Computed values

With DFT (r2SCAN), we obtain for the oxygen–zirconium complex (O_i–Zr_Si) in alpha-quartz silica (charge -2, atom: Si with 5 O at 1.68 to 1.78 Å, 1.7 Å from the defect) a ground-state Bader charge of Si of 3.24 e and a Bader charge difference Δq of Si (defective minus pristine crystal) of 0.01 e.